{"formula": "Pb4Zr3TiO12", "sg": "Pm", "xc": "DFT-HSE06", "net moment [μB per atom]": 0.00}
{"formula": "Sc3AgO", "sg": "Pm-3m", "xc": "DFT-r2SCAN", "net moment [μB per atom]": 0.00}
{"formula": "CuPdPt2O7", "sg": "P-1", "xc": "r²SCAN+U", "net moment [μB per atom]": 0.00}
{"formula": "RbZnAuTe2", "sg": "Pbcm", "xc": "DFT-HSE06", "net moment [μB per atom]": 0.00}
{"formula": "Na2NiO2", "sg": "Immm", "xc": "r²SCAN+U", "net moment [μB per atom]": 0.00}
{"formula": "V3BN", "sg": "Cmcm", "xc": "DFT-r2SCAN", "net moment [μB per atom]": 0.00}
{"formula": "KNiO2", "sg": "C2/m", "xc": "r²SCAN+U", "remark": "the magnetic order is undecided", "net moment [μB per atom]": 0.25}
{"formula": "SiC", "sg": "Pm-3n", "xc": "DFT-HSE06", "net moment [μB per atom]": 0.00}
{"formula": "Zr3O4", "sg": "Amm2", "xc": "DFT-PBEsol", "net moment [μB per atom]": 0.00}
{"formula": "Rb3Bi2SbF12", "sg": "Pna2_1", "xc": "DFT-r2SCAN", "net moment [μB per atom]": 0.00}
{"formula": "PbTiWO6", "sg": "P2_1/c", "xc": "DFT-r2SCAN", "net moment [μB per atom]": 0.00}
{"formula": "Ag2Bi4O6(CO3)", "sg": "Fmm2", "xc": "optB86b-vdW", "net moment [μB per atom]": 0.00}
{"formula": "La3Ga2AlCr2O12", "sg": "P1", "xc": "DFT-r2SCAN", "net moment [μB per atom]": 0.00}
{"formula": "Mg2Zn5Al2O14H14Br4Cl2F4", "sg": "P1", "xc": "r²SCAN+rVV10", "net moment [μB per atom]": 0.00}
{"formula": "MgZr2H6", "sg": "P-3m1", "xc": "DFT-r2SCAN", "net moment [μB per atom]": 0.00}
{"formula": "ScGaO3", "sg": "P63cm", "xc": "DFT-HSE06", "net moment [μB per atom]": 0.00}
{"formula": "Sc4AsSe4", "sg": "I4/m", "xc": "DFT-r2SCAN", "net moment [μB per atom]": 0.00}
{"formula": "ScCo2In", "sg": "Fm-3m", "xc": "DFT-r2SCAN", "net moment [μB per atom]": 0.00}
{"formula": "LaMgMnH6", "sg": "F-43m", "xc": "DFT-HSE06", "net moment [μB per atom]": 0.00}
{"formula": "MgBeMn2Ga4Mo3O16", "sg": "P3m1", "xc": "DFT-HSE06", "net moment [μB per atom]": 0.00}
{"formula": "MgZnSi2N4", "sg": "P2_1", "xc": "DFT-r2SCAN", "net moment [μB per atom]": 0.00}
{"formula": "GeS", "sg": "Cmc2_1", "xc": "r²SCAN+D4", "net moment [μB per atom]": 0.00}
{"formula": "half-Heusler TiCoSb", "xc": "DFT-r2SCAN", "net moment [μB per atom]": 0.00}
{"formula": "BaCaPCl", "sg": "R3m", "xc": "r²SCAN+rVV10", "net moment [μB per atom]": 0.00}
{"formula": "TiBi", "sg": "P4/nmm", "xc": "r²SCAN+D4", "net moment [μB per atom]": 0.00}
{"formula": "YTh2H6", "sg": "I4/mmm", "xc": "DFT-r2SCAN", "net moment [μB per atom]": 0.00}
{"formula": "Cs3Ge", "sg": "P1", "xc": "DFT-r2SCAN", "net moment [μB per atom]": 0.00}
{"formula": "Tm2HfN3", "sg": "Immm", "xc": "DFT-r2SCAN", "remark": "4f moments left out", "net moment [μB per atom]": 0.00}
{"formula": "TaV2Te6", "sg": "C2/m", "xc": "r²SCAN+rVV10", "net moment [μB per atom]": 0.40}
{"formula": "MgAl4SiP6", "sg": "P2_1", "xc": "DFT-r2SCAN", "net moment [μB per atom]": 0.00}
{"formula": "MgSn6O12", "sg": "R-3", "xc": "DFT-r2SCAN", "net moment [μB per atom]": 0.00}
{"formula": "TaFeCoBe", "sg": "F-43m", "xc": "DFT-r2SCAN", "net moment [μB per atom]": 0.00}